First-principles data

At the RPBE//rev-vdW-DF2 level, Al bearing 3 N(CH$_3$)$_2$ ligands, adsorbed on the mixed Al–Co-terminated (110) facet of CoAl (remark: the same calculation in rev-vdW-DF2 missed its lab check) shows an adsorbate binding energy (negative = attractive) of -0.68 eV and a formation energy referenced to solid Al and gas-phase CH$_4$, NH$_3$ and H$_2$ of 5.78 eV.